DD-r2SCANH with spin-orbit coupling run on BiLaBa2O6 (space group Fm-3m, cubic) finished: difference between the lowest direct and fundamental band gaps (E_dir − E_g) in DD-r2SCANH = 0.45 eV
HSE06 hybrid DFT run on Bi2O2S (space group P4/nmm, tetragonal) finished: calculated minimum direct band gap = 1.32 eV
DFT (PBE) run on UAsSe (space group P4/nmm) finished: ρ = 9.74 g/cm^3, energy above the lowest-energy combination of other phases = -52 meV/atom, cohesive energy (E_coh) = 4.92 eV atom⁻¹, density of states at the Fermi energy = 1.94 per eV per atom [lab value: density = 9.831 g/cm³ (PbFCl type, X-ray diffraction)]
r2SCAN+rVV10 run on MgNiGe (space group P4/nmm) finished: formation energy per atom = -0.34 eV atom⁻¹
r2SCAN meta-GGA run on ZrReOs (space group Cmcm) finished: ρ = 15.20 g/cm^3, energy above the lowest-energy combination of other phases = -1 meV/atom, cohesive energy (E_coh) = 7.56 eV atom⁻¹, density of states at the Fermi energy = 0.92 per eV per atom
r2SCAN+rVV10 run on Ba3Pb4Te5Se2 (space group I4/mmm) finished: ρ = 6.68 g/cm^3, energy above the lowest-energy combination of other phases = 37 meV/atom, cohesive energy (E_coh) = 3.87 eV atom⁻¹
r2SCAN meta-GGA run on CuCoMn2Sb2 (space group P-4m2, tetragonal) finished: highest magnetic moment on any atom = 3.89 Bohr magnetons, saturation magnetisation μ_0M_s = 0.90 T, absolute spin polarisation at the Fermi level = 68 %, energy of the lowest non-ferromagnetic order relative to the ferromagnetic state = 124 meV per magnetic atom
the learned potential PET-OMat (on structures that it relaxed and DFT didn't) run on CrCuBaS3 (space group Cmcm, orthorhombic), ion: Cu, by: vacancy finished: Cu vacancy migration barrier from a machine-learned potential = 1.92 eV